Computed values

cubic Ge [No. 227], As_Ge at the (111) CTB, charge +1, relative to its site in the bulk / PBEsol on rescaled r2SCAN geometries (VASP) (remark: not checked against measurements) / site energy at 1.2 Å from the fault center (hexagonal stacking) -0.035 eV / site energy ΔE in a cubic (ABC) stacking environment, 2.1 Å from the central plane of the planar defect -0.017 eV
hexagonal C1 Si1 [No. 186], Cu_i at a (4,1)-type SF on the (0001) plane, 4H polytype, Zhdanov numbers counted towards the Si face, charge +1, relative to its lowest site in the bulk on the polar fault's lower-energy side / PBEsol on rescaled r2SCAN geometries (VASP) (remark: not checked against measurements; uncertain by about 0.005 eV from the potential step across the fault) / defect site energy at a distance of 1.0 Å from the central plane of the fault in the anion-face direction (coordination: 4 C) 0.050 eV / defect site energy at a distance of 3.5 Å from the central plane of the fault in the anion-face direction (coordination: 4 C) 0.005 eV
GaP [F-43m], Te on P's site at the coherent twin boundary on (111), a rotation twin, charge +1, relative to its site in the bulk on the polar fault's lower-energy side / r2SCAN (VASP) (remark: not checked against measurements; uncertain by about 0.005 eV from the potential step across the fault) / E_site at d = 1.2 Å from the fault center (cation-face side, hexagonal layer) -0.040 eV / segregation energy E_seg (negative if favorable) in locally cubic stacking, 2.0 Å from the fault center on the anion-face side -0.011 eV / relative energy of the site with local cubic stacking 4.3 Å from the fault midplane on the cation-face side 0.000 eV / segregation energy E_seg (negative if favorable) in locally cubic stacking, 5.1 Å from the fault center on the anion-face side -0.002 eV / relative energy of the site with local cubic stacking 7.5 Å from the fault midplane on the cation-face side 0.002 eV
cubic As1 Ga1 [No. 216], Al substituting for Ga at the (110) antiphase boundary, after sliding sideways from the ideal structure, charge 0, relative to its site in the bulk / r2SCAN (VASP) (remark: not checked against measurements) / relative energy of the site adjacent to 1 Ga and 3 As atoms at a distance of 0.9 Å from the middle of the fault 0.266 eV / site energy at 3.0 Å from the fault center with 4 As neighbors 0.011 eV / site energy at 5.0 Å from the fault center with 4 As neighbors 0.003 eV / site energy at 7.0 Å from the fault center with 4 As neighbors 0.000 eV
cubic Si [No. 227], interstitial helium at a coherent (111) twin boundary, charge 0, relative to its lowest site in the bulk / HSE06 on r2SCAN geometries (VASP) (remark: not checked against measurements) / site energy at 0.0 Å from the fault center with 6 Si neighbors -0.329 eV